First-principles data

r²SCAN+SOC run on Sn5HgSe6 (C2/m) finished: DOS near E_F (about ±0.4 eV) = 0.261 states/eV per atom
HSE run on D019 Fe3Ge (P63/mmc), Cu substituting for Ge, 1 in 6 finished: DOS near E_F (about ±0.4 eV) = 0.342 states/eV per atom, electron spin polarization in an energy window around E_F = -38.32 %, total magnetization of the cell = 53.39 Bohr magnetons, maximum spin magnetic moment on a single atom = 3.123 Bohr magnetons
HSE run on K3ScTa2O9 (P-3m1), neutral O monovacancy (next to 1 Sc and 1 Ta), calculated in a cell of 30 atoms finished: DOS near E_F (about ±0.4 eV) = 0.300 states/eV per atom
SG4 run on Ti2NAs (R3m), neutral As monovacancy, calculated in a cell of 28 atoms finished: DOS near E_F (about ±0.4 eV) = 0.451 states/eV per atom